Simulation summary

Task: estimate the GGA-PBEsol result for the neutral H interstitial in PdCaSeO6 [P312] (27-atom supercell, referenced to the pure elements).
Answer: energy of formation -0.1 eV

Q: What does PET-OMat-S (machine-learned potential) give for a neutral Nb antisite on the Ti site (site 2 of 2) in titanium tantalum niobium carbide (Ti4TaNb3C8) [C2/m] (48-atom supercell, referenced to the pure elements)?
A: The energy of formation is 0.8 eV.